Crystal & Symmetry & System & Theory & b-axis length [Å] & Calculated density [g/cc] & avg. NN distance at the Cl site (6 neighbors) [Å] \\
\hline
Cl1 H2 Tl3 & Immm & under 1.5 GPa & DFT-PBEsol & 5.787 & 9.058 & 3.045 \\